| Crystal | Symmetry | Functional | Calculated band gap [eV] |
|---|---|---|---|
| AgAl₄Cu | P4/mmm, No. 123 | HSE06 hybrid DFT | 0.00 |